CoCuAl2 in Pmn21, (100) surface, 6.2 Å film by DFT (PBE) -> E_vac − E_F 4.7 eV
AlGa3As4 in #221 by DFT (r2SCAN) -> energy of mixing ΔE_mix (reference states: AlAs and GaAs, both in space group Fm-3m) 3.386 meV/atom
nickel(II) sulfide in #164, Vac_Ni×, 36-atom host supercell, S-rich regime by DFT (PBE) -> formation energy -0.5 eV
RhCd2 in #123, Rh_Cd×, -0.8% biaxial (001) strain, 24-atom supercell, Cd-rich conditions by PET-OMAD-S (machine-learned potential) -> formation energy 2.4 eV
InGa2N3 in #8, (010) slab, 10.0 Å thick layer by DFT (PBE) -> CBM depth below vacuum 4.5 eV
PdNiGeSi in #26 by MACE-MPA-0 (machine-learned potential) -> bulk modulus K 131 GPa
Cd3Zn5S8 in #6 by PBE+D3(BJ) -> average electron effective mass 0.17 m0
SnPtSe4, 2D sheet by PBE0@PBE -> calculated E_gap 2.2 eV
GeSiCSn in #156, (11-20) slab, 7.5 Å thick layer by PW91 -> VBM depth below vacuum 4.6 eV
GaBN2 in P3m1 by DFT (PBEsol) -> ε(0) 10
Pt7PdGeSi7 in #6, Ge_Pt× (site 3 of 5), 32-atom cell, chemical potentials of the pure elements by SevenNet-l3i5 (machine-learned potential) -> formation energy 2.2 eV
Sc3InAlN5 in #160, Al_Sc× (site 3 of 3), 30-atom cell, chemical potentials of the pure elements by DFT (LDA) -> formation energy 2.2 eV
In5As4Sb in #119, (100) slab, 6.6 Å thick layer by DFT (PBEsol) -> CBM depth below vacuum 4.5 eV
Zr2CSn MAX phase in P63/mmc, B substituting for C, 1 in 8 by DFT (PBEsol) (remark: doubtful: it includes the strain energy of another functional's geometry) -> ΔE_sub 0.8 eV
ZrTi3N4 in #12, (010) slab, 6.1 Å thick layer by DFT (PBE) -> D(E) averaged from about 0.2 eV below to about 0.2 eV above E_F 0.476 states/eV per atom
theta-alumina in #12, Vac_Al× (4-fold site), supercell of 30 atoms by DFT (r2SCAN) -> average outward relaxation of the first-neighbor shell around the defect 0.094 Å, maximum change in position of a host atom 0.153 Å
MoVSSe3 in #156, neutral antisite vanadium on the molybdenum sublattice, 24-atom cell, chemical potentials of the pure elements by PBE+D3(BJ) -> formation energy 0.2 eV
Al2GaPAs2 in #44, (100) slab, 4.0 Å thick layer by HSE06@PBE -> CBM depth below vacuum 3.4 eV
NiAsP in #29, (010) slab, 16.7 Å thick layer by DFT (LDA) (remark: doubtful) -> D(E) averaged from about 0.2 eV below to about 0.2 eV above E_F 0.174 states/eV per atom
Sr2AlTaO6 in C2/m, Pb substituting for Al, 1 in 4 by DFT (PBE) (remark: doubtful: it includes the strain energy of another functional's geometry) -> ΔE_sub 8.9 eV
Mg3ZnSnSiO8 in #160 by DFT (r2SCAN) -> D_calc 4.691 g/cc, mean nearest-neighbour distance 1.868 Å, lattice parameter a 5.933 Å, unit cell dimension c 14.39 Å, average distance between Mg and its 6 nearest neighbours 2.088 Å, average distance between Zn and its 6 nearest neighbours 2.109 Å
ZrSnSSe3 in #156, Sb_Se (site 3 of 3), 8.33% Sb doping, +2.4% biaxial strain in the (0001) plane by LDA (VWN) -> calculated HOMO-LUMO gap 0.000 eV
TaWMo2Se8 in #156, Sb_Se (site 5 of 8), sublattice concentration 1/24 by PBE+D3(BJ) -> lattice parameter a 3.293 Å, unit cell dimension c 25.81 Å, average of the 3 shortest interatomic distances from the doping site 2.916 Å, volumetric strain based on volume per atom 0.223 %
Ni6CuIn3Au2 in #25 by DFT (r2SCAN) (remark: doubtful: it includes the strain energy of another functional's geometry) -> heat of formation 0.0 eV/atom